Within r²SCAN, a mercury-for-indium substitution (Hg_In) in InGa₂ (space group Fd3̄m, No. 227) (1 out of 8) is found to have a lattice constant a of 7.966 Å, a mean distance from the doped site to its 16 nearest neighbours of 3.335 Å and a change in volume per atom of -0.055 %.